Simulation summary

BiNb2PS4 (space group P-3m1) was studied in DFT (PBE), where its density of states within about 0.2 eV of the Fermi level equals 0.311 states/eV per atom.